Simulation summary

According to DFT-HSE06, the Sr$_2$Co(PO$_4$)$_2$(100) surface (P2$_1$/c) (terminated by half a plane of Sr$_2$O$_2$, with PO beneath, from the bulk band edges) has a CBM depth below vacuum of 0.83 eV.